Calculated properties

MVS gives SrNiBr$_{6}$ (No. 166) an electronic DOS in a window of about ±0.2 eV centered on the Fermi energy of 0.318 states/eV per atom.
optB88-vdW predicts that Zn$_{4}$OTe$_{3}$ (No. 215) (under biaxial strain of -1.5% in the (001) plane) has an atomic volume of 24.2 Å³ per atom.
HISS+SOC predicts that MgZrAuAg (No. 216) has an atomic volume of 18.7 Å³ per atom.
HISS gives Ti$_{3}$Si$_{2}$ (No. 127) a computed bandgap of 0.00 eV.